Calculated properties

1. surface reaction TiCl4(ads) + SiI3(ads) → TiCl3(ads) + SiClI3(ads) on Si-terminated C54 TiSi2(111): rev-vdW-DF2 (remark: further bonds break past the saddle) titanium-chlorine distance in the activated complex (bond being broken) 2.66 angstrom, Cl···Si distance in the TS geometry (bond making) 2.48 angstrom, absolute value of the transition-state imaginary frequency, frozen slab 37 cm⁻¹, net atomic Bader charges summed over the adsorbate in the transition state -0.93 e, E_ZPE(TS) − E_ZPE(IS) -0.01 eV